chalcopyrite ZnGeAs<sub>2</sub>, silicon substituting for arsenic, under +3% of biaxial strain in the (001) plane, 1 in 16; PBEsol; a-axis lattice constant 5.829 Å; unit-cell edge length c 10.82 Å; mean dopant-site bond length (CN = 4) 2.409 Å; relative change in volume per atom -0.261 %
hexagonal TaN [P6<sub>3</sub>/mmc], carbon substituting for nitrogen, 1 in 18; LAK; N(E) within ~0.4 eV of E<sub>F</sub> 0.174 states/eV per atom
AsPV2O8 [Amm2]; revTPSS (remark: doubtful: it includes the strain energy of another functional's geometry); heat of formation -1.91 eV/atom
orthorhombic TiSi<sub>2</sub>O<sub>6</sub> [C222], nitrogen substituting for oxygen (next to 2 Si), 16.7% N; PBEsol; a-axis lattice constant 5.213 Å; b-axis lattice constant 9.390 Å; unit-cell edge length c 5.906 Å; mean dopant-site bond length (CN = 2) 1.683 Å; relative change in volume per atom 2.361 %
tetragonal HfCeO<sub>4</sub> [P4/mmm]; PBE (remark: doubtful: the cell and its end members may not have kept one structure); excess enthalpy over a mechanical mixture of Fm-3m CeO<sub>2</sub> and Fm-3m HfO<sub>2</sub> 66.81 meV/atom
In5GaN3As3 [P31m]; r2SCAN; N(E) within ~0.4 eV of E<sub>F</sub> 0.170 states/eV per atom
monoclinic NbAs<sub>2</sub> [C2/m], neutral boron interstitial, 36-atom cell, Nb-rich; PBE (remark: doubtful); defect formation energy 2.33 eV
cubic PbGe [F-43m]; PET-MAD-S 1.6 (machine-learned potential); highest zone-center phonon frequency of the computed cell 188.8 cm^-1
monoclinic SnSiO<sub>4</sub> [Pc], (010) facet, 5.3 Å film; PBEsol; ⟨d<sub>NN</sub>⟩ 1.691 Å; geometric slab thickness excluding atomic radii 3.225 Å; separation of the closest pair of atoms 1.615 Å
orthorhombic RuTiO<sub>4</sub> [Cmmm], indium substituting for titanium, 1 in 4; r2SCAN; energy of substitution 4.99 eV
MgTiNi2Bi2 [R3m], (11-20) surface, 4.3 Å film; PBE; surface energy σ 0.99 J/m^2
TiSiO4 [P2/c], (001) surface, 8.9 Å film; PBEsol; IP 5.98 eV
tetragonal CuO [P4<sub>2</sub>/mmc], (101) facet, 5.1 Å film; PBE; workfunction 5.56 eV; vs measured: CuO (C2/c): work function 5.34 eV (photoemission)
trigonal Sn<sub>2</sub>SeS<sub>3</sub> [P-3m1], free-standing 2D crystal, 3 layers; HSEsol; calculated direct gap E<sub>g</sub>,dir 1.919 eV
1T-SnSe<sub>2</sub>, free-standing 2D crystal, 2 layers; HSEsol; conduction band minimum below the vacuum level 5.25 eV; vs measured: SnSe2 (P-3m1): electron affinity 5.18 eV (n-type)
monoclinic InSc<sub>5</sub>N<sub>6</sub> [C2/m], sulfur substituting for nitrogen (next to 1 In and 5 Sc), 1 in 12; PBEsol; calculated max. energy gap near E<sub>F</sub> 0.573 eV; calculated HOMO-LUMO gap 0.000 eV
WNbSe<sub>4</sub>, free-standing 2D crystal; PBEsol; a-axis lattice constant 3.354 Å; b-axis lattice constant 5.805 Å; ⟨d<sub>NN</sub>⟩ 2.538 Å; separation of the outermost nuclei along the surface normal 3.407 Å; average bond length from Se to its 3 closest atoms 2.556 Å
TlNa, (001) surface slab, about 8 Å thick, with Mg for the outermost Na; revPBE+D3(BJ); workfunction 3.59 eV
trigonal Zn<sub>3</sub>MgO<sub>4</sub> [P3m1], yttrium substituting for magnesium, 1 in 4; PET-MAD-S 1.6 (machine-learned potential); energy of substitution -0.78 eV
tetragonal Ti<sub>2</sub>SrBaO<sub>6</sub> [P4/mmm], neutral oxygen monovacancy (site 1 of 3), 30-atom cell; PBE; mean outward NN displacement Δr around the defect 0.159 Å; largest host-atom relaxation distance 0.162 Å
CsRbPdBrCl5 [Imm2]; PET-OMAD-S+D3(BJ) (machine-learned potential); compression modulus 17 GPa
orthorhombic TiZrSi<sub>2</sub> [Pmn2<sub>1</sub>], (100) facet, 3.7 Å film; PBEsol; ⟨d<sub>NN</sub>⟩ 2.506 Å; geometric slab thickness excluding atomic radii 2.094 Å; separation of the closest pair of atoms 2.395 Å
hexagonal Pd<sub>2</sub>Ge [P-62m], (10-10) facet, 5.8 Å film; LDA; workfunction 4.99 eV
monoclinic Sn<sub>3</sub>SSe<sub>5</sub> [Cm], free-standing 2D crystal, 4 layers; r2SCAN+D3(BJ) (remark: doubtful); IP 6.16 eV